DFT results

| formula | space group | system | theory | remark | result | expt. |
|---|---|---|---|---|---|---|
| zincblende magnesium sulphide | - | - | r2SCAN meta-GGA | - | average lattice thermal conductivity at 300 K 44.13 W/(m·K); direction-averaged lattice contribution to the thermal conductivity at 300 K with every element isotopically pure 46.85 W/(m·K) | - |
| ZnLuNO | Pmma, orthorhombic | - | r2SCAN+D4 | - | hole effective mass (harmonic mean over directions) 0.689 mₑ | - |
| Sn5Si2C | P3m1, trigonal | at 4 GPa | r2SCAN meta-GGA | - | length of lattice vector a 4.080 Å; c-axis length 13.70 Å; ρ_calc 5.566 g/cm3; average nearest-neighbor distance 2.374 Å; d_min(C–first shell) 1.882 Å; longest C–X distance (X = first-shell neighbor) 1.882 Å | - |
| AlBP2 | P3m1 | - | HSE06 hybrid DFT | - | computed bandgap energy 1.20 eV | - |
| CsBeAs | P63/mmc | - | r2SCAN meta-GGA | - | me* 0.34 mₑ | - |
| stannite-type copper zinc tin sulfide | - | - | r2SCAN meta-GGA | - | length of lattice vector a 5.405 Å; c-axis length 10.85 Å; ρ_calc 4.604 g/cm3; average nearest-neighbor distance 2.320 Å | a = 5.427, c = 10.848 Å (kesterite, powder, X-ray diffraction), density 4.567 g/cm³ (kesterite, powder, X-ray density, X-ray diffraction) |
| CaP2 | P21/m, monoclinic | - | MS0 | doubtful: it includes the strain energy of another functional's geometry | enthalpy of formation -0.74 eV per atom | - |
| Cs2PbCl2At2 | I4/mmm, tetragonal | uniaxial [110] strain of -2% | BEEF-vdW | - | elastic strain energy 1.430 meV per atom; uniaxial stress σ (positive in tension) -0.447 GPa | - |
| BaSrAuAg | F-43m | - | r2SCAN meta-GGA | - | λe-ph 0.455; electron mean free path (EMFP) at 300 K 5.761 nm | - |
| Hf2TaAlC4 | Pmmm | - | HSE06 hybrid DFT | - | computed bandgap energy 0.00 eV | - |
| GaAl2P2As | Imm2, orthorhombic | - | vdW-DF-C09 | doubtful: it includes the strain energy of another functional's geometry | enthalpy of formation -0.48 eV per atom | - |
| ZrTaV4 | F-43m | - | HSE06 hybrid DFT | - | DOS near EF (about ±0.2 eV) 1.514 states/eV per atom; c11 100.4 GPa; c12 225.8 GPa; c44 -49.28 GPa | - |
| LuBiO4 | C2/c, monoclinic | - | DFT (PBEsol) | doubtful | ε(0) 24.4 | - |
| CuHg2ScSe4 | I-4, tetragonal | with the lattice vectors of CuHg2AlSe4 | HSE06 hybrid DFT | - | computed bandgap energy 1.81 eV | - |
| Ga5N3P2 | R-3m, rhombohedral | - | PET-OMAD-S (machine-learned potential) | - | c44 70.31 GPa; Voigt-Reuss-Hill Poisson ratio ν_VRH 0.335; polycrystalline longitudinal sound velocity 5.925 km/s; polycrystalline transverse sound velocity 2.953 km/s; elastic-constant Debye temperature TD 430.9 K | - |
| Ca6Cu2AuBi3 | Immm, orthorhombic | - | PET-MAD-S 1.6 (machine-learned potential) | - | frequency of the lowest Γ-point optical mode (negative values denote imaginary frequencies) 31.39 1/cm | - |
| SmBi2O4Br | P4/mmm, tetragonal | - | DFT (PBEsol) | - | frequency of the lowest Γ-point optical mode (negative values denote imaginary frequencies) 55.36 1/cm | - |
| NaPS2 | C2/c | - | DFT-LDA | - | V/N 19.8 Å^3/atom | - |
| MgSc2Ni | P4/mmm, tetragonal | - | HSE06 hybrid DFT | - | elastic-constant Debye temperature TD 391.5 K | - |
| NaBiSTe | R3m | - | DFT (PBEsol) | - | enthalpy of formation -0.64 eV per atom | - |
| YAuO2 | R-3m, rhombohedral | - | mBJ | - | me* 0.47 mₑ | - |
| SnSiGe2 | P-4m2, tetragonal | ε_biax = -1.5% in the (001) plane | r2SCAN meta-GGA | - | V/N 24.3 Å^3/atom | - |
| NaIn2GaI4 | P2/m | +0.75% uniaxial strain along [001] | r2SCAN meta-GGA | - | frequency of the lowest Γ-point optical mode (negative values denote imaginary frequencies) 20.96 1/cm; average high-frequency dielectric constant 5.963; direction-averaged n(0) 2.442 | - |
| CeCoGe3 | I4mm, tetragonal | uniaxial [100] strain of +1% | DFT (PBEsol) | - | frequency of the lowest Γ-point optical mode (negative values denote imaginary frequencies) 107.6 1/cm | - |
| Ca2AgCd | Fm-3m, cubic | with the lattice vectors of Ca2AgIn | DFT (PBEsol) | - | DOS near EF (about ±0.2 eV) 0.803 states/eV per atom; average electron speed at the Fermi level 5.741 10⁵ m/s; directionally averaged bare plasma frequency 5.831 eV; ρ × λ (directional average) 10.69 10⁻¹⁶ Ω m² | - |
| NbW3TiC5 | P3m1, trigonal | - | WC | - | net magnetization 0.00 μB per atom | - |
| K2YBiSeS3 | Pm, monoclinic | - | DD-PBE0 | - | computed bandgap energy 2.99 eV | - |
| Ca2NI | P63/mmc, hexagonal | +3% biaxial strain in (10-10), no Poisson relaxation | HSE06 hybrid DFT | - | computed minimum direct energy gap 3.167 eV | - |
| rutile lead(IV) oxide | - | ε_biax = +1% in the (110) plane | DFT-LDA | - | elastic strain energy 3.242 meV per atom; average in-plane normal stress (+ tensile, − compressive) 3.821 GPa | - |
| Cs2Mg3Zr2S8 | P-1, triclinic | - | MACE-MPA-0+D3(BJ) (machine-learned potential) | - | K0 25 GPa | - |
| Hf2ZrMoN4 | Pmmm, orthorhombic | - | DFT-LDA | doubtful: it includes the strain energy of another functional's geometry | enthalpy of formation -1.78 eV per atom | - |
| GeSi7 | P3m1, trigonal | ε_biax = -1% in the (10-10) plane | r2SCANh | - | computed bandgap energy 0.85 eV | - |